Task: estimate the transition-state theory on rev-vdW-DF2//r2SCAN+rVV10 result for tris(acetylacetonato)iridium adsorbed on a full inhibitor layer of (dimethylamino)trimethylsilane (bound by SiMe3(NMe2) + H* → SiC3H9* + C2H7N; 2.8 per nm²), less one molecule per cell, on a-SiO₂ with a surface OH coverage of 4.1 per nm² (1.45 nm² supercell) (remark: not checked against measurements; one patch of a glass that a learned potential made; the slab has a lower form; with estimated vibrations).
Answer: log10 k_des (k_des in s⁻¹) for desorption of the intact molecule at 150 °C 12.0

Task: estimate the DD-PBE0 on r2SCAN geometries result for an additional ruthenium atom in the amorphous GeSe₂ matrix (total charge +2, EF halfway between the band edges, sample mean over cells with the metal at each cell's lowest-energy site) (remark: not checked against measurements; a learned potential made the glass; the guest binds to a flaw of the glass in some cells).
Answer: insertion energy relative to an isolated Ru atom -5.08 eV